## sodium lithium iridium chloride Na2LiIrCl6 in R3, rhombohedral, neutral hydrogen in an interstitial position (H_i), cell size N_atoms = 40
DFT-r2SCAN results
total spin moment per cell: 1 μB

## AgGaTe2 in I-42d, Co substituting for Ga, 1 in 8
DFT-PBEsol results
total spin moment per cell: 2.001 μB
largest on-site spin moment: 1.520 μB

## chalcopyrite AGSe, tellurium-for-gallium substitution (Te_Ga), Te doping level: 25%
AM05 results
total spin moment per cell: 0.981 μB
largest on-site spin moment: 0.237 μB

## Sn6SiO8 in I-4m2, tetragonal, lithium-for-tin substitution (Li_Sn), 1 of 12 replaced
DFT-PBEsol results
remark: doubtful
total spin moment per cell: 0.336 μB
largest on-site spin moment: 0.024 μB

## K2NaRhH6 in P-3m1, neutral K vacancy, 30-atom cell
LAK results
total spin moment per cell: 1 μB
largest on-site spin moment: 0.196 μB

## ZrI3 in P-31m, neutral N interstitial, 24-atom cell
DFT (LDA) results
remark: doubtful: the moment doesn't fit the electron count, so bands are partly filled on this k-mesh
total spin moment per cell: 0.750 μB
largest on-site spin moment: 0.066 μB

## zinc-blende Si0.5Ge0.5, copper-for-silicon substitution (Cu_Si), 1 of 27 replaced
DFT-r2SCAN results
remark: doubtful
total spin moment per cell: 0.249 μB
largest on-site spin moment: 0.029 μB

## Fr2RbGaF6 in Fm-3m, neutral Fr vacancy, 30-atom cell
DFT-PBEsol results
total spin moment per cell: 1 μB
largest on-site spin moment: 0.081 μB

## HfS3 (hafnium trisulfide) in P2_1/m, monoclinic, ruthenium-for-sulfur substitution (Ru_S) (site 2 of 3), Ru doping level: 16.7%
rVV10 results
remark: doubtful: the moment doesn't fit the electron count, so bands are partly filled on this k-mesh
total spin moment per cell: 0.914 μB
largest on-site spin moment: 0.618 μB

## Bi2S3O12 in C2/c, monoclinic, arsenic-for-oxygen substitution (As_O) (site 1 of 6), 1 of 24 replaced
vdW-DF-cx results
total spin moment per cell: 1 μB
largest on-site spin moment: 0.812 μB

## MnFe2Ni in P-6m2, neutral Mn vacancy, 36-atom cell
N12 results
remark: doubtful
total spin moment per cell: 74.68 μB

## stannite Cu2ZnGeS4 in I-42m, Ir substituting for Cu, 1 in 8
r2SCAN+D3(BJ)-ATM results
remark: doubtful
total spin moment per cell: 2 μB
largest on-site spin moment: 0.868 μB

## double perovskite Sr2AlTaO6 in Fm-3m, Mn substituting for Al, 1 in 4
PBEsol+SOC results
remark: doubtful
total spin moment per cell: 3.987 μB
largest on-site spin moment: 3.513 μB

## gamma-copper molybdate, iron-for-copper substitution (Fe_Cu) (site 1 of 3), 1 of 6 replaced
DFT-r2SCAN results
remark: doubtful
total spin moment per cell: 9 μB

## Hg3S2F2 in I213, O substituting for F, 25% O
DFT-PBEsol results
total spin moment per cell: 1 μB
largest on-site spin moment: 0.504 μB

## Ag2ZnSnS3Te in P1, triclinic, arsenic-for-tellurium substitution (As_Te), 1 of 4 replaced
r2SCAN0 results
total spin moment per cell: 1 μB
largest on-site spin moment: 0.382 μB